| Crystal | Case | Method | Remark | Lower limit of log10 of the uptake-rate ratio Mo(110)/SiO<sub>2</sub> at 250 °C | Lower limit of log10 of the uptake-rate ratio Mo(110)/SiO<sub>2</sub> at 350 °C | Upper limit of log10(R_Mo(110)/R_SiO<sub>2</sub>) for uptake at 250 °C | Upper limit of log10(R_Mo(110)/R_SiO<sub>2</sub>) for uptake at 350 °C |
|---|---|---|---|---|---|---|---|
| bare Mo(110) versus amorphous SiO2 with 4.1 OH per nm² | initial uptake of tricarbonyl(trimethylenemethane)ruthenium after the inhibitor butanal (100 Pa; a layer with a one-molecule gap in each cell wherever it stays), precursor at 10 Pa | transition-state theory on optB88-vdW//r2SCAN+rVV10 (no better than guessing on published processes) | r2SCAN+rVV10 missed its lab check on sticking probabilities; first steps on ideal surfaces, not a film's selectivity; one patch of a glass that a learned potential made; the limits are for a further step that takes 1 s or no time; the reference surface relaxed to a lower form; the slab has a lower form; this approach missed its lab check on selectivity; uptake on Mo(110) is rough | -16.1 | -13.7 | -13.9 | -9.8 |